[r2SCAN+rVV10] WCl₅/α-quartz SiO₂(0001), geminal silanol density 9.7 nm⁻², coverage 0.70 per nm², intact: sum of the net atomic Bader charges over the adsorbate = -0.05 e, vacuum-level change caused by the adsorbate = 0.26 eV, magnitude of the net Hirshfeld spin moment on the adsorbate = 0.97 μ_B
[rev-vdW-DF2] adsorbed CHCCHC on Al-terminated θ-CuAl₂(001) (remark: the surface itself rearranges): Bader net charge Q_ads = -3.78 e, work function change upon adsorption at one adsorbate per 1.46 nm² = -0.05 eV, highest-frequency harmonic mode of the adsorbate = 2959 1/cm